DFT results

According to hybrid DFT (HSE06), Au3Cu (space group P21/m) (remark: doubtful: it includes the strain energy of another functional's geometry) has a total energy with respect to the Pmmn structure of -5.92 meV atom⁻¹.

According to EAM (force field), MoNi3 (space group P63/mmc, hexagonal) has a total energy with respect to the Pmmn structure of 23.23 meV atom⁻¹.

At the optB88-vdW level, MoCu3 (space group Pmmm, orthorhombic) (remark: doubtful: it includes the strain energy of another functional's geometry) shows a total energy with respect to the Pmmn structure of -114.8 meV atom⁻¹.

According to MS1, Cu2InSn (space group Amm2, orthorhombic) (remark: doubtful: it includes the strain energy of another functional's geometry) has a total energy with respect to the Pmmn structure of 37.85 meV atom⁻¹.

At the rSCAN level, CsNa2As (space group R-3m, rhombohedral) (remark: doubtful: it includes the strain energy of another functional's geometry) shows a total energy with respect to the Pmmn structure of 22.12 meV atom⁻¹.

According to HISS, Au2CuIn (space group I4/mmm, tetragonal) (remark: doubtful: it includes the strain energy of another functional's geometry) has a total energy with respect to the Pmmn structure of 1.47 meV atom⁻¹.

At the MACE-MPA-0 (machine-learned potential) level, Ag3Sn (space group P63/mmc, hexagonal) shows a total energy with respect to the Pmmn structure of 0.90 meV atom⁻¹.